First-principles data

one-shot HSE06 on r2SCAN+rVV10 orbitals and geometries predicts that a free-standing (201) slab of antipolar orthorhombic (Pbca) Hf0.5Zr0.5O2 with 8 cation layers (3 H2O adsorbed on each side of the slab per 75 Å² cell, Hf and Zr on alternating planes, indexed to a 10.0 × 5.2 × 5.1 Å bulk cell) (remark: the same calculation in r2SCAN+rVV10 missed its lab check) has a surface energy (mean of both faces, relative to the crystal and free H2O at 0 K) of 0.46 J/m² and an energy change from the bare film (per H2O taken up, negative if favorable) of -1.645 eV.